rev-vdW-DF2//r2SCAN+rVV10 predicts that the reaction [C4H10O3P]H* + Ru(EtCp)2 → [C4H10O3P]Ru(EtCp)* + EtCpH (Ru(EtCp)2 = bis(ethylcyclopentadienyl)ruthenium) at a full inhibitor layer of butylphosphonic acid (bound by BuPO3H2 + OH* → PC4H10O3* + H2O; 3.3 per nm²) on amorphous HfO2 surface with an OH density of 6.7 nm⁻² (lateral cell area: 1.19 nm²) (remark: not checked against measurements; from a constrained structure, not a true saddle; one patch of a glass that a learned potential made) has a transition-state energy referenced to the reactants at infinite separation of 2.15 eV and a barrier height measured from the adsorbed state of 2.86 eV. r2SCAN+rVV10 gives the reaction HfCp(NMe2)3 → Hf(C5H5)(NMe2)2* + NMe2* (HfCp(NMe2)3 = (cyclopentadienyl)tris(dimethylamido)hafnium) at a full inhibitor layer of acetic acid (bound by AcOH → C2H3O2* + ½ H2; 7.4 per nm²) on bare W(110) (1.48 nm² cell) (remark: not checked against measurements; from a constrained structure, not a true saddle; the inhibitors move aside, over an unknown barrier) a transition-state energy referenced to the reactants at infinite separation of 7.05 eV, a barrier height measured from the adsorbed state of 7.66 eV and a ΔETS, inhibited minus uninhibited surface, each at its best site of 10.02 eV.